Computed values

tetragonal BaCu$_3$Ga$_4$ (space group #123) (+1.5% biaxial strain in the (001) plane) was studied in LDA, where its density of states within about 0.2 eV of the Fermi level equals 0.454 states/eV per atom.
Within PBE, trigonal Be$_2$TaScSn$_2$ (space group #164) (at 4 GPa) is found to have a density of states within about 0.2 eV of the Fermi level of 0.279 states/eV per atom.
Within PBEsol, CaZn2BiSb (space group Pmmm) is found to have a density of states within about 0.2 eV of the Fermi level of 0.398 states/eV per atom.
monoclinic SnSi$_2$CGe$_2$ (space group #8) (+2.25% shear strain between [001] and [010]) was studied in LDA, where its density of states within about 0.2 eV of the Fermi level equals 0.160 states/eV per atom, its energy relative to the unstrained cell equals 2.195 meV/atom and its shear stress equals 1.704 GPa.
Within BLYP, Pb2NI (space group R-3m) is found to have a density of states within about 0.2 eV of the Fermi level of 0.113 states/eV per atom.
Within PBEsol, fluorite-type CoSi$_2$ is found to have a density of states within about 0.2 eV of the Fermi level of 0.339 states/eV per atom and a mean Fermi velocity of 7.517 10⁵ m/s.
Within LDA, TeSe3 (space group P4/mmm) (-0.8% uniaxial strain along [001]) (remark: doubtful) is found to have a density of states within about 0.2 eV of the Fermi level of 0.485 states/eV per atom.
Within PBE, tetragonal PtPb$_4$ (space group #125) (-0.75% biaxial strain in the (100) plane) is found to have a density of states within about 0.2 eV of the Fermi level of 0.524 states/eV per atom, an energy relative to the unstrained cell of 0.691 meV/atom and a mean in-plane stress, positive in tension of -0.474 GPa.
Within PBE, rhombohedral TaZrC$_2$ (space group #166) is found to have a density of states within about 0.2 eV of the Fermi level of 0.287 states/eV per atom and a mean Fermi velocity of 7.218 10⁵ m/s.
Within LDA, L12 ScAl3 (space group Pm-3m) (+1.5% biaxial strain in the (001) plane) is found to have a density of states within about 0.2 eV of the Fermi level of 0.317 states/eV per atom, a mean Fermi velocity of 7.353 10⁵ m/s, an energy relative to the unstrained cell of 4.741 meV/atom and a mean in-plane stress, positive in tension of 3.006 GPa.
Within PBEsol, orthorhombic SrPbCuO$_3$ (space group #44) (at 10 GPa) is found to have a density of states within about 0.2 eV of the Fermi level of 0.130 states/eV per atom.
rhombohedral CdSnAs$_2$ (space group #166) was studied in r2SCAN, where its density of states within about 0.2 eV of the Fermi level equals 0.534 states/eV per atom, its mean Fermi velocity equals 7.299 10⁵ m/s, its shear modulus (Hill average) equals 29.92 GPa, its Young's modulus (Hill average) equals 78.83 GPa, its energy relative to the I-42d structure equals 172.0 meV/atom and its Poisson's ratio (Hill average) equals 0.317. Measurements on CdSnAs2 (I-42d) find a Young's modulus of 75.3 GPa.